Calculated properties

- perovskite SrHfO3 with 2 La substituting for Sr and 1 Sr vacancy per 8 formula units, most favorable arrangement found, cell and ions relaxed, space group Pm, pseudo-cubic axes with a ≤ b ≤ c, monodomain fixed-strain response at 0 K: LDA (remark: not checked against measurements) permittivity between fields of ±1 MV/cm (along a) 30.3, polarization induced by 1 MV/cm (along a, in the stiffer sense) 2.54 μC/cm², energy density stored at 1 MV/cm (along a, in the stiffer sense) 1.26 J/cm³, polarization induced by 1 MV/cm (along a, in the softer sense) 2.65 μC/cm², energy density stored at 1 MV/cm (along a, in the softer sense) 1.34 J/cm³